Computed values

Formula, Symmetry, Method, Formation energy [eV per atom]
orthorhombic Ho3Pd2Ge3, Cmcm, r²SCAN, -1.03